Calculated properties

gas-phase dissociative electron attachment e⁻ + HfCl2(NEtMe) → HfCl2 + NEtMe⁻ | PBE0-D3(BJ)//ωB97X-D3(BJ) (remark: not checked against measurements) | thermodynamic energy threshold E$_{thr}$ at 0 K 3.58 eV
gas-phase ion-pair formation e⁻ + AlF3(NHMe2) → AlF3⁻ + HNMe2⁺ + e⁻ | CCSD(T)//ωB97X-D3(BJ) (remark: not checked against measurements) | thermodynamic energy threshold E$_{thr}$ at 0 K 9.31 eV